{"compound": "As2 Cu1 La2", "space_group": "P63/mmc, no. 194", "method": "r²SCAN", "volume per atom [Å³/atom]": 25}
{"compound": "Cr2 Na2 O6 Tc1", "space_group": "Cm, no. 8", "method": "r²SCAN+U", "volume per atom [Å³/atom]": 12}
{"compound": "Ba3 Cl1 Lu1 S4", "space_group": "I4/mcm, no. 140", "method": "r²SCAN", "volume per atom [Å³/atom]": 29}
{"compound": "Be2 Na1 O3 Rb1", "space_group": "Pna21, no. 33", "method": "r²SCAN+rVV10", "volume per atom [Å³/atom]": 13}